According to r2SCAN meta-GGA, an O atom (bonded to 2 In and 1 Zn; to 2 In and 2 Zn without the defect; 3.55 Å from the defect) at an O vacancy (charge +2; the missing O was bonded to 1 In and 2 Zn; nearest metals Zn at 2.2 Å, In at 2.6 Å, Zn at 2.9 Å, Zn at 3.2 Å and In at 3.2 Å) in amorphous In-Ga-Zn-O (In:Ga:Zn = 3:1:2) (remark: such values missed their lab check; a learned potential made the glass; the sign means little, as η is near 1) has a quadrupole coupling C_Q of ¹⁷O of -2.72 MHz and a field-gradient asymmetry η of 0.92. At the ωB97X-D3(BJ) level, the metathesis reaction WBr5 + Si2H6 → WHBr4 + SiH3SiH2Br in the gas phase shows a W-Br distance (reacting bond in the first reactant) of 2.39 Å, a W-Br Mayer bond order (reacting bond in the first reactant) of 1.20, a Hirshfeld charge on the W in the first reactant of 0.39 e, a Si-H distance (reacting bond in the second reactant) of 1.49 Å, a Si-H Mayer bond order (reacting bond in the second reactant) of 0.95 and a Hirshfeld charge on the Si at the reaction site in the second reactant of 0.2 e. According to r2SCAN+rVV10, one Bi atom on free-standing monolayer 1H-MoSe2 with one Se vacancy in the upper face (where it lands from above, in a periodic sheet of 80 atoms) has a highest filled level relative to the vacuum (on the atom's side) of -5.37 eV and a lowest empty level relative to the vacuum (on the atom's side) of -5.08 eV. According to scalar-relativistic r2SCAN, an isolated neutral Ti–Mo atom pair (lowest-lying state found, measured from the free-atom dissociation limit) (remark: not checked against measurements) has an interaction energy (0.6 Å apart) of 895.6 eV, an interaction energy (0.7 Å apart) of 523.8 eV and an interaction energy (0.8 Å apart) of 299.4 eV. At the r2SCAN+rVV10 level, a shorted capacitor of polar (Pca21) ZrO2 (111) between N-ended VN(111) electrodes (6 cation planes thick, rock-salt VN strained to fit the film, abrupt single-domain model, polarization counted from cubic fluorite, at the interface that the polarization points away from) (remark: not checked against measurements; the electrode is strained by up to 6.5%; an electrode reconstructed) shows a distance from the film's outermost cations to the electrode's first plane of 3.63 Å, a buckling of the electrode's first plane of 0.67 Å, a Bader charge of the nearer half of the electrode of 1.03 e/nm², a mean Bader charge of the film's outermost O of -1.29 e and a greatest height of the film's O beyond its outermost cations of 1.20 Å. At the r2SCAN+rVV10 level, the reconstructed clean β-Ga2O3(010) surface after replacement of 5.1 O atoms per nm² with 2 F each (simulation cell with a 1.37 nm² cross-section parallel to the surface) (remark: a rebuilt layer, which a real surface needn't reach; from a provisional projection) shows a mean ICOHP of the intact back bonds to O before the modification (surface Ga bonded to 1 F of the added atoms) of -4.67 eV and a mean ICOHP of the intact back bonds to O after the modification (surface Ga bonded to 1 F of the added atoms) of -4.98 eV. At the ωB97X-D3(BJ) level, the gas-phase ligand exchange Cu(hfac)(vtms) + AlH3 → CuH(vtms) + AlH2(hfac) (hfac: hexafluoroacetylacetonate, vtms: vinyltrimethylsilane, SiC5H12) shows a Cu-O distance (reacting bond in the first reactant) of 1.97 Å, a Cu-O Mayer bond order (reacting bond in the first reactant) of 0.84, a Hirshfeld charge on the Cu in the first reactant of 0.46 e, a Al-H distance (reacting bond in the second reactant) of 1.59 Å, a Al-H Mayer bond order (reacting bond in the second reactant) of 0.95 and a Hirshfeld charge on the Al in the second reactant of 0.49 e. According to HISS, O vacancy in amorphous In–Ga–Zn–O with a cation ratio In:Ga:Zn of 5:1:6 (sample #4, 162 atoms) (remark: a learned potential made the glass; not checked against measurements) has a long-range migration barrier from the deepest site (charge +2) of 1.35 eV. At the rev-vdW-DF2 level, B in place of one Co atom 4.1 Å below the Al/Co-terminated CoAl(110) surface (remark: this method missed its lab check on pure metals; run without spin, though it may be magnetic) shows a substitution energy (B taken from gaseous BH3 minus 3/2 H2, Co returned to ferromagnetic solid Co) of 1.83 eV. At the optB88-vdW//r2SCAN+rVV10 level, the reaction Ru(acac)2(CO)2 → Ru(acac)2(CO)* + CO (Ru(acac)2(CO)2 = bis(acetylacetonato)dicarbonylruthenium) at a full inhibitor layer of (dimethylamino)trimethylsilane (bound by SiMe3(NMe2) + H* → SiC3H9* + C2H7N; 2.8 per nm²) on OH-terminated amorphous SiO2 (4.1 OH nm⁻²) (cell footprint 1.45 nm²) (remark: not checked against measurements; one patch of a glass that a learned potential made; the slab has a lower form) shows a reaction energy (from the separated reactants to the adsorbed products) of 1.70 eV. According to r2SCAN (VASP), Ag on Al's site at the intrinsic stacking fault on (111) in Al in Fm-3m has a Bader charge of Ag (on the site nearest the fault plane) of -1.2 e, a shortest Ag-Al distance (on the site nearest the fault plane) of 2.807 Å, a displacement of Ag off its site (on the site nearest the fault plane) of 0.05 Å, a Bader charge of Ag (far from the fault) of -1.2 e, a shortest Ag-Al distance (far from the fault) of 2.829 Å and a displacement of Ag off its site (far from the fault) of 0.00 Å. According to PBEsol + Boltzmann transport with a constant mean free path, LaZn2Al2 in I4/mmm (r²SCAN geometry) (remark: the same calculation in r2SCAN missed its lab check) has an apparent carrier density from the size of the mean Hall coefficient at 295 K of 1.03 ×10²² cm⁻³ and a Hall mobility at 295 K per nm of mean free path of 3.46 cm²/(V s). At the ωB97M-V/SMD//B3LYP-D4 level, the transition state in the aqueous oxidation of the Ge-H bond of GeH(GeH3)2-H (a cluster model of germanium) by H2O2 (no further explicit waters, etchant at 1 mol/L, one-step oxidation; at this point: Ge-O forms, H-O forms, Ge-H breaks, O-O breaks and H transfer) (remark: a closed shell was kept, though an open one is lower; probably too high, as this functional overestimates saddles with a long O-O bond) shows a Ge-H Wiberg bond order (bond to the leaving group) of 0.59, an intrinsic atomic orbital charge on the central Ge of 0.19 e, an intrinsic atomic orbital charge on the leaving H of 0.06 e and a Ge-O Wiberg bond order (forming bond) of 0.12. At the r2SCAN+rVV10 level, initially bare amorphous InGaZnO4, after adsorbing 6.9 H per nm² (1.16 nm² cell) (remark: a rebuilt layer, which a real surface needn't reach; from a provisional projection; one patch of a glass that a learned potential made) shows a mean ICOHP of the intact back bonds to Ga, In, Zn before the modification (surface O bonded to 1 H of the added atoms) of -4.40 eV and a mean ICOHP of the intact back bonds to Ga, In, Zn after the modification (surface O bonded to 1 H of the added atoms) of -4.05 eV. According to binary-encounter-Bethe (BEB) theory on Hartree-Fock orbitals with an ωB97M-V threshold, gaseous Ru(EtCp)Me(CO) (name: carbonyl(ethylcyclopentadienyl)(methyl)ruthenium) (remark: not checked against measurements; Hartree-Fock's electronic state may differ from DFT's) has a peak total electron-impact ionization cross section of 26.5 Å² and an electron energy at the peak of the ionization cross section of 78 eV. At the RPBE//r2SCAN+rVV10 level, the etch step *AlF3 + *O + HF(g) + HF(g) → *AlF3-F + *O-H + HF(g) (HF splitting its H-F bond over AlF3 and O, with a second HF as the proton's relay) on fluorinated α-Al2O3(0001), with 15.3 bridging F per nm² (simulation cell with a 1.37 nm² cross-section parallel to the surface) (remark: not checked against measurements; a surface atom is also pulled from its site) shows a reaction energy (from the separated reactants to the separated products) of 0.26 eV, a reaction energy (from the separated reactants to the adsorbed products, before desorption) of 0.28 eV and a desorption energy of the gaseous product of -0.02 eV.